Computed values

α-cristobalite SiO2(101) with 4.9 single silanols per nm², reaction O-GeCl3* + NH3 → O-GeCl2(NH2)* + HCl (co-reactant's ligand exchange; following O-H* + GeCl4 → O-GeCl3* + HCl; the grafted Ge is bonded to one O of the surface), 1.63 nm² cell
functional: r2SCAN+rVV10
Ge-N distance at the transition state (a bond that the reaction forms): 1.87 Å
H-O distance at the transition state (a bond that the reaction forms): 1.18 Å
H-Cl distance at the transition state (a bond that the reaction forms): 1.59 Å
N-H distance at the transition state (a bond that the reaction breaks): 1.31 Å
O-H distance at the transition state (a bond that the reaction breaks): 1.17 Å
Ge-Cl distance at the transition state (a bond that the reaction breaks): 4.00 Å